Calculated properties

When LiCuGa₂Se₄ (I4̄2m, No. 121) is calculated with WC, the calculated energy gap is 0.5 eV.
When HfSn₂ (I4/mmm, No. 139) (on the lattice of NbSn2) is calculated with HISS, the D(E) averaged from about 0.2 eV below to about 0.2 eV above E_F is 0.660 states/eV per atom and the average Fermi velocity is 6.667 10⁵ m/s.
We ran r2SCAN on HfZrO₄ (Cmmm, No. 65) (+1% biaxial strain in the (100) plane) and found that its energy relative to the unstrained structure is 4.180 meV/atom and its average in-plane stress (tensile positive) is 5.501 GPa.
When BaPdPt₂O₆ (Cmmm, No. 65) (on the lattice of SrPdPt2O6) is calculated with HSE06, the softest optical mode frequency at q = 0 (negative if unstable) is 76.46 1/cm.
When MgInSc₂Ni (Cmcm, No. 63) is calculated with HSE12s, the D(E) averaged from about 0.4 eV below to about 0.4 eV above E_F is 0.363 states/eV per atom.
When SrMg₂PAs (P3m1, No. 156) (on the lattice of CaMg2PAs) is calculated with HSE06, the calculated energy gap is 1.8 eV.
When Au₂Al (Fm3̄m, No. 225) is calculated with BLYP, the D(E) averaged from about 0.2 eV below to about 0.2 eV above E_F is 0.370 states/eV per atom and the average Fermi velocity is 11.98 10⁵ m/s.
We ran HISS on Ag₂SnSTeSe (Cc, No. 9) and found that its reciprocal of the direction-averaged inverse hole effective mass is 1.126 m_e and its energy relative to the composition-weighted average of Ag₂SnSSe₂ and Ag₂SnSTe₂ in their Cmc21 forms is 2.139 meV/atom.
When Cu2HgSnSe2Te2 (Fmm2) is calculated with PBEsol, the bulk modulus B is 56 GPa.
When MgRh2NiC (P4/mmm) is calculated with MACE-MPA-0 (machine-learned potential), the volume per atom is 12 Å^3/atom.
We ran mBEEF on L12 FePt₃ (+3% uniaxial strain along [110]) (remark: not the ground state) and found that its D(E) averaged from about 0.2 eV below to about 0.2 eV above E_F is 0.838 states/eV per atom, its average Fermi velocity is 4.026 10⁵ m/s, its spin polarisation near the Fermi level is -22.17 %, its maximum local spin moment is 3.497 μ_B, its energy relative to the unstrained structure is 8.445 meV/atom and its uniaxial stress (tension positive) is 5.886 GPa. As measured, unstrained FePt3 (Pm-3m) has an ordered moment of 3.3 μB (for Fe).
When Ca₂Co₃Au (R3̄m, No. 166) is calculated with HSE06, the heat of formation is -0.2 eV atom⁻¹.
When Rh₅Sn (R32, No. 155) is calculated with MACE-MPA-0 (machine-learned potential), the G_Hill is 76.51 GPa, the Young's modulus E in the Hill approximation is 206.4 GPa, the elastic stiffness c11 is 365.0 GPa, the elastic stiffness c12 is 187.7 GPa, the elastic stiffness c13 is 154.0 GPa and the elastic stiffness c33 is 335.9 GPa.
We ran SevenNet-0 (machine-learned potential) on Ir₃Au (R3̄m, No. 166) (+1% biaxial strain in the (0001) plane) and found that its energy relative to the unstrained structure is 2.805 meV/atom and its average in-plane stress (tensile positive) is 2.983 GPa.
We ran MEAM (force field) on rock salt TiC (Fm3̄m, No. 225) (+2% uniaxial strain along [111]) (remark: without LO-TO splitting) and found that its ω_max(Γ) is 700 1/cm.
We ran r2SCAN on In₃AlAs₄ (Pmm2, No. 25) and found that its calculated energy gap is 0.6 eV.
We ran SCAN+rVV10 on Mg₂SbN (R3̄m, No. 166) and found that its D(E) averaged from about 0.2 eV below to about 0.2 eV above E_F is 0.121 states/eV per atom.
When Cr3Si-type Mo₃Al is calculated with LDA, the volume per atom is 15 Å^3/atom.
We ran PET-MAD-S 1.6 (machine-learned potential) on Hg₈SeTe₇ (P4̄2m, No. 111) and found that its bulk modulus B is 39 GPa.
We ran HSE06 on 4H-SiC (-1.5% biaxial strain in the (11-20) plane, other dimensions held) and found that its calculated direct band gap is 4.417 eV. When unstrained SiC (3C, F-43m) is measured, the smallest direct gap is 6.0 eV (298 K).
When Zr₂RuZn (P4/mmm, No. 123) is calculated with PBEsol+DMFT, the largest paramagnetic-state d-shell local moment at long times is 0.069 μ_B, the largest unscreened (instantaneous) d-shell local moment is 1.481 μ_B and the mass enhancement m*/m is 1.045.
When L21 Fe₂MnGa (Fm3̄m, No. 225) is calculated with PBEsol (remark: not the ground state), the D(E) averaged from about 0.2 eV below to about 0.2 eV above E_F is 0.420 states/eV per atom, the average Fermi velocity is 1.684 10⁵ m/s, the spin polarisation near the Fermi level is 75.41 % and the maximum local spin moment is 2.320 μ_B.
When ZrGe (Fm3̄m, No. 225) is calculated with RPA@r²SCAN, the heat of formation is -0.8 eV atom⁻¹.
We ran PBEsol+D3(BJ)+U on Cd₂Hg₂ZnSe₅ (R3m, No. 160) and found that its calculated energy gap is 0.0 eV.